First-principles data

Within r2SCAN+rVV10 with HSE06 band edges, monolayer PtSe2 on Sc(0001) (remark: the sheet didn't stay whole; this method failed a lab check: a barrier's change between two contacts, against spectra) is found to have an electron barrier of 1.46 eV and a hole barrier of 0.284 eV.
Fm-3m Li₂O(111) covered by F-43m CdTe(111)B was studied in r2SCAN+rVV10, where its work of separation equals 0.532 J/m², its shortest distance across equals 2.14 Å and its interface dipole equals 1.06 eV.